Computed values

Na2ScTiO4 (P2/m, No. 10) by LAK (remark: doubtful: it includes the strain energy of another functional's geometry) → formation energy -2.9 eV atom⁻¹
SnGe8C7 (P3m1, No. 156) by HSE06 (remark: doubtful: it includes the strain energy of another functional's geometry) → formation energy 0.8 eV atom⁻¹
Ca4CuO5 (I4/m, No. 87) by MACE-MPA-0 (machine-learned potential) → formation energy -2.5 eV atom⁻¹
Ca2Ir2Al7Cd (P2/m, No. 10) by PET-MAD-S 1.6 (machine-learned potential) → formation energy -0.5 eV atom⁻¹
La4Au3Zn (Pmm2) by HSE06 → formation energy -0.7 eV atom⁻¹
Rb2FeSe2 (Ibam, No. 72) by PBEsol → formation energy -0.8 eV atom⁻¹
Ga2Al2NP3 (P3m1) by LDA (remark: doubtful: it includes the strain energy of another functional's geometry) → formation energy -0.5 eV atom⁻¹
Pb2Si2CGe3 (Cmm2) by PET-MAD-S 1.6 (machine-learned potential) → formation energy 0.4 eV atom⁻¹